Simulation summary

RPBE predicts that v(Al) in cubic OsAl (Pm-3m, #221) (remark: the same calculation in r2SCAN missed its lab check on diffusion in compounds; its lowest form is Os vacancy plus Os on Al's site; uses lower magnetic states in which it wasn't relaxed) has an effective energy of formation of the defect at 300 °C, stoichiometric crystal of 1.94 eV. RPBE gives the Si adatom on Si-terminated C49 HfSi2(021) (top atoms shifted to the lowest form found in the cut's own cell) (remark: not checked against measurements; uses lower magnetic states in which it wasn't relaxed) an effective formation energy with chemical potentials set by the stoichiometric bulk crystal at 300 °C of 0.24 eV. r²SCAN predicts that the Si adatom on Pd/Si-terminated Fe2P-type Pd2Si(11-21) (top atoms shifted to the lowest form found in the cut's own cell) (remark: not checked against measurements; the crystal distorts easily, so it may depend on the cell) has an effective formation energy with chemical potentials set by the stoichiometric bulk crystal at 300 °C of 0.70 eV. r²SCAN gives the Al adatom on the C2/m CuAl(100) slab terminated by a plane of Al and Cu atoms (ideal cut, lowest-energy termination, cell with β = 125°) (remark: not checked against measurements; this ideal face wouldn't be stable in equilibrium) an effective formation energy with chemical potentials set by the stoichiometric bulk crystal at 300 °C of 0.40 eV. RPBE predicts that the Al adatom on the Al/Zr-terminated (100) surface of Cu3Au-type Al3Zr (ideal cut, lowest-energy termination) (remark: not checked against measurements) has an effective formation energy with chemical potentials set by the stoichiometric bulk crystal at 300 °C of 0.97 eV. r²SCAN gives atomic Rh adsorbed on the Si-terminated surface of (111)-oriented B20 RhSi (ideal cut, lowest-energy termination) (remark: not checked against measurements; uses lower magnetic states in which it wasn't relaxed; this ideal face wouldn't be stable in equilibrium) an effective formation energy with chemical potentials set by the stoichiometric bulk crystal at 300 °C of 0.04 eV. GGA-PBEsol predicts that Al–V vacancy pair in tetragonal vanadium trialuminide (I4/mmm, #139) (D022 structure) (remark: the same calculation in r2SCAN missed its lab check on diffusion in compounds; uses lower magnetic states in which it wasn't relaxed) has an effective energy of formation of the defect at 300 °C, stoichiometric crystal of 2.87 eV. GGA-PBEsol gives a single Si adatom on the Si-terminated (011) surface of C54-TiSi2 (top atoms shifted to the lowest form found in the cut's own cell, with a the shortest axis and c the longest) (remark: not checked against measurements; its lowest form is Si vacancy plus 2 × Si adatom; this form of the face wouldn't be stable in equilibrium) an effective formation energy with chemical potentials set by the stoichiometric bulk crystal at 300 °C of -0.46 eV. RPBE gives the Pt vacancy on Al-terminated fluorite PtAl2(111) (ideal cut, lowest-energy termination) (remark: not checked against measurements) an effective formation energy with chemical potentials set by the stoichiometric bulk crystal at 300 °C of 1.45 eV. RPBE predicts that the Si adatom on Si/Ti-terminated Mn5Si3-type Ti5Si3(10-11) (ideal cut, lowest-energy termination) (remark: not checked against measurements; uses lower magnetic states in which it wasn't relaxed) has an effective formation energy with chemical potentials set by the stoichiometric bulk crystal at 300 °C of 0.75 eV. GGA-PBEsol gives the Si adatom on Si-terminated R-3m CaSi2(0001) (ideal cut, lowest-energy termination) (remark: not checked against measurements; this ideal face wouldn't be stable in equilibrium) an effective formation energy with chemical potentials set by the stoichiometric bulk crystal at 300 °C of -0.04 eV. GGA-PBEsol gives the nickel adatom on the mixed aluminum–nickel termination of CsCl-type NiAl(110) (ideal cut) (remark: not checked against measurements) an effective formation energy with chemical potentials set by the stoichiometric bulk crystal at 300 °C of 1.53 eV. GGA-PBEsol predicts that the Lu vacancy on Al/Lu-terminated C15 Al2Lu(110) (ideal cut, lowest-energy termination) (remark: not checked against measurements; this ideal face wouldn't be stable in equilibrium) has an effective formation energy with chemical potentials set by the stoichiometric bulk crystal at 300 °C of 0.54 eV. RPBE gives an adsorbed Si atom on Si/Ta-terminated Ta2Si(101) (CuAl2 structure) (ideal cut, lowest-energy termination) (remark: not checked against measurements; this ideal face wouldn't be stable in equilibrium) an effective formation energy with chemical potentials set by the stoichiometric bulk crystal at 300 °C of -1.35 eV. RPBE gives the Al adatom on Al/Ru-terminated Os2Al3-type Ru2Al3(110) (ideal cut) (remark: not checked against measurements; this ideal face wouldn't be stable in equilibrium; uses lower magnetic states in which it wasn't relaxed) an effective formation energy with chemical potentials set by the stoichiometric bulk crystal at 300 °C of 0.07 eV. RPBE predicts that the Sc adatom on Al-terminated L12 Al3Sc(110) (ideal cut, lowest-energy termination) (remark: not checked against measurements; its lowest form is Sc on Al's site plus Al adatom; uses lower magnetic states in which it wasn't relaxed) has an effective formation energy with chemical potentials set by the stoichiometric bulk crystal at 300 °C of 0.68 eV. GGA-PBEsol predicts that V_Ni-V_Si divacancy in orthorhombic nickel monosilicide (Pnma, #62) (remark: the same calculation in r2SCAN missed its lab check on diffusion in compounds) has an effective energy of formation of the defect at 300 °C, stoichiometric crystal of 2.58 eV. GGA-PBEsol predicts that v(Ca) in orthorhombic calcium monosilicide (Cmcm, #63) (remark: the same calculation in r2SCAN missed its lab check on diffusion in compounds) has an effective energy of formation of the defect at 300 °C, stoichiometric crystal of 1.57 eV. r²SCAN gives v(Re) in orthorhombic Al6Re (Cmcm, #63) (remark: this method missed its lab check on diffusion in compounds) an effective energy of formation of the defect at 300 °C, stoichiometric crystal of 1.20 eV. r²SCAN predicts that a single Pt adatom on the Si-terminated I4/mmm Pt2Si(110) surface (ideal cut, lowest-energy termination) (remark: not checked against measurements) has an effective formation energy with chemical potentials set by the stoichiometric bulk crystal at 300 °C of 0.73 eV. RPBE predicts that interstitial Al in Re2Al (I4/mmm) (remark: not checked against measurements) has an effective energy of formation of the defect at 300 °C, stoichiometric crystal of 7.04 eV. GGA-PBEsol gives the Cu adatom on Al/Cu-terminated D513 Cu2Al3(11-20) (ideal cut) (remark: not checked against measurements; this ideal face wouldn't be stable in equilibrium) an effective formation energy with chemical potentials set by the stoichiometric bulk crystal at 300 °C of 0.06 eV. GGA-PBEsol predicts that complex of one Li atom on an Al site and one Al vacancy in cubic Al3Li (Pm-3m, #221) (remark: the same calculation in r2SCAN missed its lab check on diffusion in compounds) has an effective energy of formation of the defect at 300 °C, stoichiometric crystal of 1.16 eV. GGA-PBEsol predicts that the Al adatom on Al/La-terminated C15 Al2La(111) (top atoms shifted to the lowest form found in the cut's own cell) (remark: not checked against measurements) has an effective formation energy with chemical potentials set by the stoichiometric bulk crystal at 300 °C of 0.22 eV.